Simulation summary

B3LYP-D4/C-PCM predicts that the second intermediate (Int2) for OH⁻ attack on Ge(SiH₃)(OH)₂-SiH₃ (a cluster representing SiGe) leading to Ge–Si bond rupture in water (6 further explicit waters, etchant at 1 mol/L, associative path; at this point: with the bond broken and a new group on the center) has a Ge-Si distance (bond to the leaving group) of 4.091 Å.

B3LYP-D4/C-PCM predicts that the 2nd intermediate of Ge-Si scission in SiGe wet etching (etchant HF, water solvent, cluster model Ge(SiH₃)(OH)F-SiH₃) (3 further explicit waters, etchant at 1 mol/L, associative path; at this point: with the bond broken and a new group on the center) has a Ge-Si distance (bond to the leaving group) of 4.106 Å.

B3LYP-D4/C-PCM gives the second intermediate in the aqueous oxidation of the Ge-Si bond of GeH2(OH)-SiH3 (a cluster model of SiGe) by H2O2 with HCl (3 further explicit waters, etchant at 1 mol/L, its parts already together, multistep oxidation; at this point: with the bond broken and nothing in its place) a Ge-Si distance (bond to the leaving group) of 4.926 Å.

B3LYP-D4/C-PCM predicts that the second transition state in the aqueous oxidation of the Ge-Si bond of Ge(OH)2-Si on an edge of a ten-atom cage cut from silicon and capped with H, as on a (100) face, with Si elsewhere (a cluster model of SiGe) by peracetic acid (3 further explicit waters, etchant at 1 mol/L, multistep oxidation; at this point: Ge-O forms, Ge-Si breaks and O-O breaks) has a Ge-Si distance (bond to the leaving group) of 2.574 Å, a magnitude of the imaginary frequency of 79 cm-1, a Ge-O distance (forming bond) of 2.686 Å and an angle between the forming bond and the bond to the leaving group of 40 degrees.